First-principles data

| Compound | Space group | Case | Method | Remark | Result |
|---|---|---|---|---|---|
| A15 PtV3 | - | (001)-plane biaxial strain: -1% | DFT (r2SCAN) | - | mean density of states in a window of roughly ±0.2 eV centred on EF 1.347 states/eV per atom; strain energy 4.223 meV/atom; avg. in-plane stress (+ = tension) -5.037 GPa |
| Hf2S | P6_3/mmc | - | AM05 | doubtful | mean density of states in a window of roughly ±0.2 eV centred on EF 0.467 states/eV per atom |
| Al3Cd4AgBa2 | P-4m2 | - | LAK | - | mean density of states in a window of roughly ±0.2 eV centred on EF 0.418 states/eV per atom |
| Mg2La2Sb2P | I4/mmm | - | DFT-LDA | - | mean density of states in a window of roughly ±0.2 eV centred on EF 0.349 states/eV per atom |
| NiPtCo2 | Amm2 | (100)-plane biaxial strain: -4.5% | SOGGA | doubtful: the average over energy may be far from the value at the Fermi level itself, and can even change the other way | mean density of states in a window of roughly ±0.2 eV centred on EF 1.014 states/eV per atom; electron spin polarization in an energy window around EF -63.55 % |
| Pt5Cr | P4/mmm | - | WC | - | mean density of states in a window of roughly ±0.2 eV centred on EF 1.252 states/eV per atom; electron spin polarization in an energy window around EF 6.12 %; maximum local spin moment 0.555 μB |
| Co6NbV | P-6m2 | at the lattice parameters of VCrCo6 | DFT (PBEsol) | - | mean density of states in a window of roughly ±0.2 eV centred on EF 0.784 states/eV per atom |
| RuRbCs2F6 | I4/m | - | v2-sregTM | - | mean density of states in a window of roughly ±0.2 eV centred on EF 0.820 states/eV per atom; electron spin polarization in an energy window around EF -100 %; maximum local spin moment 0.821 μB |
| Al2GaMn | I4/mmm | - | DFT (r2SCAN) | - | mean density of states in a window of roughly ±0.2 eV centred on EF 0.299 states/eV per atom; Fermi velocity averaged over the Fermi surface 4.360 10⁵ m/s; electron spin polarization in an energy window around EF 45.10 %; maximum local spin moment 2.369 μB; element-resolved orbital moment for the most magnetic element 0.008 μB |
| CuMo2Al3 | P4/mmm | - | DFT-LDA | - | mean density of states in a window of roughly ±0.2 eV centred on EF 0.534 states/eV per atom |
| SnZn7Ba2 | P-4m2 | - | vdW-DF3-opt2 | - | mean density of states in a window of roughly ±0.2 eV centred on EF 0.641 states/eV per atom |
| Fe2WCSn | P4/mmm | - | DFT-LDA | - | mean density of states in a window of roughly ±0.2 eV centred on EF 0.699 states/eV per atom; electron spin polarization in an energy window around EF -47.79 %; maximum local spin moment 1.819 μB |
| Co2RuV | P4/mmm | - | hybrid DFT (HSE06) | - | mean density of states in a window of roughly ±0.2 eV centred on EF 0.509 states/eV per atom; Fermi velocity averaged over the Fermi surface 5.544 10⁵ m/s |
| Zr4CN | Cmmm | - | optB88-vdW | - | mean density of states in a window of roughly ±0.2 eV centred on EF 0.654 states/eV per atom |
| Pt4NiCd | P4/mmm | - | DFT (PBEsol) | - | mean density of states in a window of roughly ±0.2 eV centred on EF 0.925 states/eV per atom; modulus of rigidity (Hill average) 78.57 GPa; E_Hill 211.8 GPa; elastic modulus C11 357.1 GPa; elastic modulus C12 146.1 GPa; elastic modulus C13 195.7 GPa |
| LaNiSb | P63/mmc | +3.6% biaxial strain in the (10-10) plane, other dimensions held | DFT (r2SCAN) | - | mean density of states in a window of roughly ±0.2 eV centred on EF 0.477 states/eV per atom; strain energy 31.56 meV/atom; avg. in-plane stress (+ = tension) 5.548 GPa |
| SbSe | Imm2 | (010)-plane biaxial strain: -4.5% | DFT-LDA | - | mean density of states in a window of roughly ±0.2 eV centred on EF 0.117 states/eV per atom |
| Hg3MnSe4 | P-43m | (111)-plane biaxial strain: -0.5% | r2SCAN+rVV10 | - | mean density of states in a window of roughly ±0.2 eV centred on EF 0.033 states/eV per atom; electron spin polarization in an energy window around EF 86.04 %; maximum local spin moment 4.355 μB; strain energy 0.346 meV/atom; avg. in-plane stress (+ = tension) -0.384 GPa |
| SnZnAg2Ba | Imm2 | - | HISS | - | mean density of states in a window of roughly ±0.2 eV centred on EF 0.273 states/eV per atom |
| TaAs | P63/mmc | - | DFT (PBEsol) | - | mean density of states in a window of roughly ±0.2 eV centred on EF 0.527 states/eV per atom; Fermi velocity averaged over the Fermi surface 4.872 10⁵ m/s |
| HgIrBa2N | P4/mmm | - | DFT (PBEsol) | - | mean density of states in a window of roughly ±0.2 eV centred on EF 0.483 states/eV per atom |
| SnHgPb2TeSe3 | Pm | - | hybrid DFT (HSE06) | - | mean density of states in a window of roughly ±0.2 eV centred on EF 0.036 states/eV per atom |
| Ni2Ir2Ru3 | R-3m | (10-10)-plane biaxial strain: -1% | DFT (PBEsol) | - | mean density of states in a window of roughly ±0.2 eV centred on EF 1.234 states/eV per atom; strain energy 5.217 meV/atom; avg. in-plane stress (+ = tension) -6.608 GPa |
| TiLiSe2 | P-3m1 | P = 4 GPa | hybrid DFT (HSE06) | - | mean density of states in a window of roughly ±0.2 eV centred on EF 0.359 states/eV per atom; Fermi velocity averaged over the Fermi surface 5.575 10⁵ m/s |
| SnV | P6/mmm | (10-10)-plane biaxial strain: +1% | DFT (PBEsol) | - | mean density of states in a window of roughly ±0.2 eV centred on EF 0.840 states/eV per atom; strain energy 2.739 meV/atom; avg. in-plane stress (+ = tension) 2.288 GPa |
| Cu8Pd | I4/mmm | ε = +2.4% along [001], all other strain components zero | DFT-LDA | doubtful: the k-mesh, or the interpolation on it, may be too coarse | mean density of states in a window of roughly ±0.2 eV centred on EF 0.283 states/eV per atom |
| WNb2Ge2 | P4/mbm | - | DFT (r2SCAN) | - | mean density of states in a window of roughly ±0.2 eV centred on EF 0.561 states/eV per atom; modulus of rigidity (Hill average) 105.1 GPa; E_Hill 269.4 GPa; elastic modulus C11 342.9 GPa; elastic modulus C12 159.2 GPa; elastic modulus C13 146.9 GPa |
| A15 PdV3 | - | [111] axis strained uniaxially by +0.5% | hybrid DFT (HSE06) | - | mean density of states in a window of roughly ±0.2 eV centred on EF 1.133 states/eV per atom; strain energy 0.236 meV/atom; stress along the uniaxial loading direction (positive for tension) 1.052 GPa |
| RhCo7 | I4/mmm | - | DFT (PBEsol) | doubtful: it relaxed to a cell whose proportions differ from the given one's by over 8% | mean density of states in a window of roughly ±0.2 eV centred on EF 1.230 states/eV per atom; electron spin polarization in an energy window around EF -75.18 %; maximum local spin moment 1.790 μB |
| ZnCoBa2N | P4/mmm | - | rev-vdW-DF2 | - | mean density of states in a window of roughly ±0.2 eV centred on EF 0.583 states/eV per atom |
| IrRu4Ni3 | P2/m | - | DFT-LDA | - | mean density of states in a window of roughly ±0.2 eV centred on EF 1.225 states/eV per atom |
| CoPd4Zn | P4/mmm | at 12 GPa | DFT (r2SCAN) | doubtful: the cells may be in different spin or electronic states, so their differences needn't come from the stated change | mean density of states in a window of roughly ±0.2 eV centred on EF 0.612 states/eV per atom; electron spin polarization in an energy window around EF -52.10 %; maximum local spin moment 2.225 μB; element-resolved orbital moment for the most magnetic element 0.102 μB |